At the r²SCAN level, Ga4BP4Sb (space group R3m) (at 3 GPa) shows a (V − V_0)/V_0 of -3.343 %.
According to r²SCAN, Mo1 Si2 Ti3 (space group P4/mmm, No. 123) has a density of states within about 0.2 eV of the Fermi energy of 0.555 states/eV per atom, a Drude plasma energy ħω_p averaged over directions of 2.735 eV, an ω_p (basal plane) of 2.538 eV, a c-axis unscreened plasma energy of 3.090 eV, a ρ_0λ averaged over transport directions of 20.75 10⁻¹⁶ Ω m² and a bulk resistivity × MFP, basal plane of 23.09 10⁻¹⁶ Ω m².